Task: estimate the PBE result for neutral antisite Cd on the Te sublattice (next to 2 Cd and 2 Zn) in magnesium cadmium zinc telluride MgCdZn2Te4 (#115) (32-atom supercell, referenced to the pure elements).
Answer: E_form 2.94 eV

Task: estimate the PBEsol+D3 result for neutral antisite In on the Ga sublattice (site 2 of 3) in indium gallium aluminum phosphide InGa3Al2P6 (#156) (36-atom supercell, referenced to the pure elements) (remark: doubtful: it includes the strain energy of another functional's geometry).
Answer: E_form 0.29 eV

Task: estimate the PET-OMAD-S (machine-learned potential) result for neutral antisite Hf on the Ti sublattice (site 1 of 2) in CHf2N4Ti3 (#166) (40-atom supercell, referenced to the pure elements).
Answer: E_form -0.05 eV

Task: estimate the LDA result for a neutral Se vacancy (site 1 of 4) in titanium tin selenide TiSn3Se8 (#164) (36-atom supercell, referenced to the pure elements) (remark: doubtful: it includes the strain energy of another functional's geometry).
Answer: E_form 1.28 eV

Q: What does PBEsol give for a neutral Cd vacancy in intermetallic CaCd3 (#221) (Cd-rich limit, 32-atom supercell)?
A: The E_form is 0.63 eV.

Task: estimate the PBEsol result for a neutral C interstitial in lanthanum hexaboride (#221) (La-rich limit, 28-atom supercell).
Answer: E_form 4.30 eV

Q: What does rSCAN give for a neutral Si vacancy (site 1 of 9) in GeSi9 (#160) (Si-rich limit, 30-atom supercell) (remark: doubtful: it includes the strain energy of another functional's geometry)?
A: The E_form is 3.96 eV.

Q: What does MACE-MPA-0+D3(BJ) (machine-learned potential) give for a neutral Se vacancy (site 4 of 4) in MoS4Se4W3 (#1) (24-atom supercell, referenced to the pure elements)?
A: The E_form is 2.69 eV.

Q: What does PBEsol give for a neutral P vacancy in Rh2P (Fm-3m) (24-atom cell, Rh-rich)?
A: The E_form is 3.17 eV.

Q: What does PET-OMat-S (machine-learned potential) give for a neutral B interstitial in hafnium germanide Hf3Ge2 (#127) (Hf-rich limit, 30-atom supercell)?
A: The E_form is -0.06 eV.

Task: estimate the PET-OMat-S (machine-learned potential) result for neutral interstitial In in indium gallium aluminum arsenide InGaAl4As6 (#3) (24-atom supercell, referenced to the pure elements).
Answer: E_form 2.68 eV

Q: What does PET-OMat-S (machine-learned potential) give for a neutral Ta vacancy (site 1 of 3) in tantalum niobium titanium carbide Ta3NbTi2C6 (#6) (24-atom supercell, referenced to the pure elements)?
A: The E_form is 5.09 eV.

Q: What does PET-OMat-S+D3(BJ) (machine-learned potential) give for neutral antisite Li on the Zn sublattice in As3Li4PZn4 (#215) (24-atom supercell, referenced to the pure elements)?
A: The E_form is -0.27 eV.

Task: estimate the PBEsol result for a neutral Sb vacancy (next to 4 In) in As2BIn4Sb3 (#8) (30-atom supercell, referenced to the pure elements).
Answer: E_form 1.16 eV

Task: estimate the PBEsol result for a neutral Zn vacancy (site 2 of 6) in Zn3S2Se (P3m1) (36-atom cell, from the pure elements).
Answer: E_form 3.59 eV

Task: estimate the PBEsol result for a neutral Ge vacancy in GeSi3C3Sn (Cm) (32-atom cell, from the pure elements).
Answer: E_form 1.45 eV